compound; symmetry; system; functional; result
Ba2SrB2S6; C2/m; holes; HSE06 + spin-orbit coupling; "highest power factor over relaxation time (300 K) 9.7 ×10¹⁰ W/(m K² s); highest power factor over relaxation time (600 K) 25 ×10¹⁰ W/(m K² s); highest power factor over relaxation time (900 K) 36 ×10¹⁰ W/(m K² s)"
SrMgSn; Pnma; electrons; HSE06 + spin-orbit coupling; highest power factor over relaxation time (with a coefficient of at least 100 microvolt per K, 300 K) 11 ×10¹⁰ W/(m K² s)